Simulation summary

the reaction AlCl* + H* → Al* + HCl* on W(110)
functional: r2SCAN+rVV10//rev-vdW-DF2
remark: this method puts whole depositions too far uphill
ΔE_rxn (species adsorbed separately): 2.44 eV

SiF3I* → SiF2I* + F* step on the Si-terminated PtSi(011) slab (axes b < a < c)
functional: RPBE//rev-vdW-DF2
remark: further bonds break past the saddle; the reactant is unbound in this method, so this means little
activation energy from the adsorbed reactant: 1.04 eV

amorphous indium gallium oxide with an atomic In:Ga ratio of 1:1, O atom (bonded to 3 In and 1 Ga; to 2 In and 1 Ga without the defect; 2.95 Å from the defect) at interstitial H (charge -1; as a hydroxyl; nearest metals Ga at 2.5 Å, Ga at 2.5 Å, Ga at 2.5 Å, In at 2.5 Å and Ga at 3.1 Å)
functional: LAK on r2SCAN geometries
remark: such values missed their lab check; a learned potential made the glass; metals trap two of the electrons, and in HSE06 such forms are almost never as stable as charge +1; includes a lasting rearrangement of the glass
¹⁷O quadrupolar coupling constant C_Q: 3.51 MHz

amorphous indium gallium oxide with an atomic In:Ga ratio of 1:2, Ga atom (neighbours O at 1.81, 1.85, 1.89 and 1.92 Å; nearest metal Ga at 3.08 Å; 2.67 Å from the defect) at interstitial H (charge +1; as a hydroxyl; nearest metals Ga at 2.5 Å, Ga at 2.6 Å, In at 2.7 Å, Ga at 2.7 Å and In at 2.9 Å)
functional: r2SCAN meta-GGA
remark: such values missed their lab check; a learned potential made the glass; includes a lasting rearrangement of the glass
⁷¹Ga quadrupole coupling C_Q (eQV_zz/h): 14.8 MHz
electric field gradient asymmetry parameter: 0.52

4H-SiC (P63mc, hexagonal), Ru interstitial, 4H polytype, charge +2, atom: C with 4 Si at 1.90 to 2.00 Å and 1 Ru at 2.22 Å, 2.2 Å from the defect
functional: r2SCAN meta-GGA
ground-state Bader charge of C: -2.45 e
change in C Bader charge relative to the perfect crystal: 0.28 e

gaseous MeCH=NH, name: ethanimine
functional: ωB97M-V//ωB97X-D3(BJ)
vertical ionisation energy (VIE): 10.21 eV
adiabatic ionization energy (AIE): 9.38 eV

the gas-phase dissociative electron attachment e⁻ + P(tBu) → P⁻ + tBu
functional: PBE0-D3(BJ)//ωB97X-D3(BJ)
remark: not checked against measurements
0 K thermochemical limit for the reaction: 1.63 eV

the gas-phase protolysis NbCl5 + N2H4 → Nb(NH2NH)Cl4 + HCl
functional: transition-state theory with Eckart tunneling on PW6B95-D3(BJ)//ωB97X-D3(BJ)
remark: the same calculation in ωB97M-V missed its lab check on rates; overstated, as the saddle lies below the reactants
log₁₀ of the second-order rate constant (cm³ molecule⁻¹ s⁻¹) in the infinite-pressure limit at 100 °C: -13.5
log₁₀ of the second-order rate constant (cm³ molecule⁻¹ s⁻¹) in the infinite-pressure limit at 200 °C: -13.9
log₁₀ of the second-order rate constant (cm³ molecule⁻¹ s⁻¹) in the infinite-pressure limit at 300 °C: -14.1
log₁₀ of the second-order rate constant (cm³ molecule⁻¹ s⁻¹) in the infinite-pressure limit at 400 °C: -14.2